DFT results

We ran r2SCAN on monoclinic Cr3Mg4Al4 (space group Cm) and found that its mean Mg-site bond distance (CN = 12) is 2.919 Å.
We ran r2SCAN on monoclinic Au8Mg3 (space group C2/m) and found that its mean Mg-site bond distance (CN = 12) is 2.905 Å.
We ran PBEsol on monoclinic Au8Zn2Mg (space group C2/m) (on the lattice of Au8Zn2Ga) and found that its mean Mg-site bond distance (CN = 12) is 2.874 Å.
When monoclinic Sc2Mg3Ge (space group Pm) is calculated with r2SCAN, the mean Mg-site bond distance (CN = 12) is 3.099 Å.